Crystal; Space group; Functional; Atomic volume [Å³ per atom]
Cu₂CoSe₃; No. 187; DFT-PBE; 20
LaYO₃; No. 156; DFT-PBEsol; 15